First-principles data

Cs2 Cu2 Ge1 O6 Ti1 (P2/c); HSE06, intrinsic part, bands filled at 300 K; spin Hall conductivity (HSE06) 1 ħ/e S/cm; σ_SH (HSE06, spin ∥ spin current) 0 ħ/e S/cm
LiMgCd2BeInS6 (P2/m); HSE06, intrinsic part, bands filled at 300 K; spin Hall conductivity (HSE06) 0 ħ/e S/cm; σ_SH (HSE06, spin ∥ spin current) 1 ħ/e S/cm